DFT results

| Formula | Symmetry | System | Theory | Remark | Result |
|---|---|---|---|---|---|
| amorphous 1:2:1 indium-gallium-zinc oxide | - | O atom (neighbours Ga at 1.91 Å (which has 5 O), Zn at 2.00 Å (4 O), In at 2.08 Å (5 O), Zn at 2.27 Å (5 O)), defect-free quenched configuration #3, spectral broadening 1 eV, measured ZnO peak used as the energy calibration standard | r²SCAN with a full core hole | such values missed their lab check; a learned potential made the glass | O K-edge onset energy (σ = 0.25 Mb) 532.17 eV; O K-edge XAS centroid (528–548 eV) 538.24 eV; O K-edge XAS peak position (only peak) 536.8 eV |
| amorphous Al2O3 with 7.2 OH per nm² | - | reaction O-H* + Hf(OtBu)4 → O-Hf(OtBu)3* + tBuOH (Hf(OtBu)4 = tetrakis(tert-butoxo)hafnium), 2.22 nm² cell | r²SCAN+rVV10 | not checked against measurements; one patch of a glass that a learned potential made; other bonds change too; the slab has a lower form | reaction energy with the products still adsorbed, referenced to the separated reactants -2.32 eV; net reaction energy with reactants and products at infinite separation -1.55 eV; energy required to desorb the gaseous product 0.77 eV |
| RP Ca<sub>3</sub>Hf<sub>2</sub>O<sub>7</sub> | - | stress-free, space group Cmc21 | r²SCAN+rVV10 | not checked against measurements | average distance from Ca to its bonded neighbors 2.387 Å; shortest bond distance involving calcium 2.248 Å; effective co-ordination number of calcium 5.7; largest deviation of Ca from its ideal lattice site 0.41 Å; average distance from Hf to its bonded neighbors 2.082 Å; shortest bond distance involving hafnium 2.058 Å |
| dissociation of adsorbed SiFN(CH<sub>3</sub>)<sub>2</sub> into adsorbed N(CH<sub>3</sub>)<sub>2</sub> and SiF on the Si-terminated (112) surface of tetragonal WSi<sub>2</sub> | - | - | r²SCAN+rVV10//rev-vdW-DF2 | the same calculation in rev-vdW-DF2 missed its lab check; the surface itself rearranges | intrinsic activation energy of the surface step, from the adsorbed reactant 0.13 eV |
| bare Mo(110) | - | reaction GaMe3 → C3H8Ga* + H* (by C-H scission; GaMe3 = trimethylgallium) at a full inhibitor layer of butanethiol (bound by BuSH → C4H9S* + ½ H2; 5.9 per nm²), less one molecule per cell,, 1.54 nm² cell, gas at 10 Pa | transition-state theory on rev-vdW-DF2//r²SCAN+rVV10 | not checked against measurements; from a constrained structure, not a true saddle; the top may be a constrained point on the way into the layer; with estimated vibrations | Arrhenius activation energy at 250 °C, relative to the adsorbed state 1.10 eV; log10 of the forward rate constant from the adsorbed state (s⁻¹) at 250 °C 1.5; log10 of the reactive sticking coefficient at 250 °C -12.3 |
| baddeleyite-type hafnium oxide | - | O<sub>i</sub>-Si<sub>Hf</sub> associate, charge state 0, at the O site coordinated by 4 Hf at 2.14–2.25 Å | r2SCAN meta-GGA | such values missed their lab check | initial-state O 1s core-level binding energy shift relative to the pristine crystal for an atom 0.9 Å from the defect center 2.55 eV; initial-state O 1s core-level binding energy shift relative to the defect-free crystal for an atom 2.0 Å from the defect center (4th highest value among 4 inequivalent site types at that distance) 0.11 eV; O 1s BE shift vs. the defect-free crystal in the initial-state approximation (single atom 2.0 Å from the defect centre, 3rd highest in value of 4 environments at this distance) 0.31 eV; O 1s BE(defective) − BE(pristine), initial state only, single atom, 2nd highest value of 4 kinds of site at 2.0 Å from the defect centre 0.41 eV; initial-state ΔE<sub>B</sub>(O 1s), defective minus perfect crystal, for a single atom 2.0 Å from the defect centre (highest signed value of 4 site types there) 1.50 eV; O 1s binding energy shift from the defect-free crystal in the initial-state approximation, for one atom 2.5 Å from the defect centre (lower value of 2 site types at this distance) -0.77 eV |
| amorphous 10:1:1 indium-gallium-zinc oxide | - | O atom (bonded to 3 In and 1 Zn; 3.96 Å from the defect) at an O vacancy holding one H (charge +1; as H on metal; the missing O was bonded to 3 In; nearest metals In at 2.1 Å, In at 2.3 Å, In at 2.4 Å, In at 2.9 Å and Zn at 3.2 Å) | LAK on r²SCAN geometries | such values missed their lab check; a learned potential made the glass | ¹⁷O QCC (C_Q) 2.30 MHz |
| copper | Fm-3m | Si-S complex formed by replacing two Cu atoms with one Si and one S, 108 atoms in the defect-free supercell | RPBE on rescaled r²SCAN geometries | not checked against measurements; only an order of magnitude, with no vibrational entropy | equilibrium log₁₀[c<sub>pair</sub>/(c<sub>1</sub> c<sub>2</sub>)] in dilute solution at 100 °C (c<sub>1</sub> and c<sub>2</sub> for unpaired atoms, all concentrations per host atom) 1.7; equilibrium log₁₀[c<sub>pair</sub>/(c<sub>1</sub> c<sub>2</sub>)] in dilute solution at 400 °C (c<sub>1</sub> and c<sub>2</sub> for unpaired atoms, all concentrations per host atom) 1.4 |